Simulation summary

Calculations on an adsorbed gold atom on freestanding single-layer WS₂ (2H phase) under a biaxial tensile strain of 2% with HSE06 hybrid DFT (remark: such sites, shapes and spins missed their lab check) yield a vertical height of Au above the outermost atomic layer of the monolayer, charge state 0 of 2.39 angstrom, a Bader charge on Au (q = 0) of -0.07 e, an overall spin moment when the charge is -1 of 0.0 μ_B, a nearest-neighbor distance of the Au atom (to S) in the -1 charge state of 2.86 angstrom, a vertical height of Au above the outermost atomic layer of the monolayer, charge state -1 of 2.23 angstrom and a Bader charge on Au (q = -1) of -0.35 e.